At the DFT (PBEsol) level, the (1 0 1) surface of tetragonal Mn-Ir-Al compound MnIr2Al3 (No. 123) (11.2 Å thick film) shows a surface energy of 2.74 J/m².
At the DFT (PBEsol) level, the (1 1 0) surface of tetragonal Ba-Zn-Ga compound Ba5Zn4Ga (No. 123) (5.6 Å thick film) shows a surface energy of 0.49 J/m².
At the r2SCAN+SOC level, the (1 1 0) surface of tetragonal Ti-Ru-Pt compound Ti3Ru2Pt (No. 123) (8.8 Å thick film) (remark: doubtful: it includes the strain energy of another functional's geometry) shows a surface energy of 2.02 J/m².
At the HSE12s level, the (11-20) surface of trigonal HgZn3STe3 (No. 156) (8.5 Å thick film) (remark: doubtful: it includes the strain energy of another functional's geometry) shows a surface energy of 0.10 J/m².
At the r2SCAN meta-GGA level, the (1 0 0) surface of monoclinic cesium calcium manganese chloride (CsCaMnCl6) (No. 5) (6.9 Å thick film) shows a surface energy of 0.15 J/m².
According to HSE06 hybrid DFT, the (1 0 0) surface of monoclinic barium copper cadmium sulfide (Ba2Cu2Cd2S5) (No. 12) (19.9 Å thick film) has a surface energy of 0.45 J/m².
According to DFT-LDA, the (11-20) surface of Zr4AlC2Sb (P-6m2) (6.7 Å film) (remark: doubtful: it includes the strain energy of another functional's geometry) has a surface energy of 2.05 J/m².
According to r2SCAN meta-GGA, the (1 1 0) surface of cubic gold zinc germanide (AuZnGe) (No. 216) (8.6 Å thick film) has a surface energy of 0.83 J/m².
At the DFT-LDA level, the (101) surface of MgY8S4 (I4/m) (11.0 Å film) (remark: doubtful: it includes the strain energy of another functional's geometry) shows a surface energy of 1.41 J/m².
According to MACE-MPA-0 (machine-learned potential), the (1 1 1) surface of cubic chromium platinum boride (Cr2Pt6B) (No. 225) (13.8 Å thick film) has a surface energy of 1.42 J/m².
According to DFT (PBEsol), the (0 0 1) surface of tetragonal zirconium manganese germanide (ZrMnGe) (No. 139) (13.5 Å thick film) has a surface energy of 1.52 J/m².
At the mBEEF level, the (11-20) surface of MgCdTe2 (R3m) (6.9 Å film) (remark: doubtful: it includes the strain energy of another functional's geometry) shows a surface energy of 0.32 J/m².
At the r2SCAN meta-GGA level, the (1 1 0) surface of monoclinic Cu-In compound CuIn3 (No. 11) (10.6 Å thick film) shows a surface energy of 0.53 J/m².
At the r2SCAN+SOC level, the (10-11) surface of Pd2AuBi4 (R-3m) (11.8 Å film) (remark: doubtful: it includes the strain energy of another functional's geometry) shows a surface energy of 0.42 J/m².
At the r2SCAN meta-GGA level, the (1 0 0) surface of monoclinic francium silver fluoride (FrAgF5) (No. 12) (13.3 Å thick film) shows a surface energy of 0.12 J/m².
At the SevenNet-l3i5 (machine-learned potential) level, the (11-20) surface of rhombohedral Ag-Cu-Al compound Ag2CuAl2 (No. 160) (5.7 Å thick film) shows a surface energy of 0.93 J/m².
At the rMS-RPBEl level, the (10-11) surface of rhombohedral indium telluride (In2Te3) (No. 167) (12.2 Å thick film) (remark: doubtful: it includes the strain energy of another functional's geometry) shows a surface energy of -0.07 J/m².
According to r2SCAN+SOC, the (1 0 0) surface of orthorhombic Ta-Ir compound TaIr5 (No. 65) (7.7 Å thick film) (remark: doubtful: it includes the strain energy of another functional's geometry) has a surface energy of 3.38 J/m².
According to DFT (PBEsol), the (1 1 0) surface of cubic Mn-Rh-Ni-Ga compound MnRhNiGa (No. 216) (4.2 Å thick film) has a surface energy of 1.85 J/m².
At the SG4 level, the (0 1 0) surface of monoclinic HfGeN2O (No. 9) (9.3 Å thick film) (remark: doubtful: it includes the strain energy of another functional's geometry) shows a surface energy of 1.40 J/m².
At the DFT (PBEsol) level, the (10-10) surface of Cs3F2Cl (P-3m1) (3.8 Å film) shows a surface energy of 0.21 J/m².
According to r2SCAN meta-GGA, the (1 0 0) surface of tetragonal Ca-Au-Al compound CaAuAl (No. 129) (10.7 Å thick film) has a surface energy of 1.00 J/m².
According to r2SCAN meta-GGA, the (10-10) surface of UHg2 (P6/mmm) (4.4 Å film) has a surface energy of 0.94 J/m².
According to r2SCAN meta-GGA, the (0 1 0) surface of orthorhombic BeSiN2 (11.5 Å thick film) has a surface energy of 2.61 J/m².